DFT results

## YAlO3 in R-3c
PBE0@PBE results
calculated band gap: 7.72 eV